| Compound | Space group | Method | Principal EFG component V_zz at the Au site [×10²¹ V/m²] | Principal EFG component V_zz at the As site [×10²¹ V/m²] | Principal EFG component V_zz at the F site [×10²¹ V/m²] | (V_xx − V_yy)/V_zz at the F site |
|---|---|---|---|---|---|---|
| AuAsF6 | #216 | r2SCAN | 0.00 | 0.00 | 18.3 | 0.31 |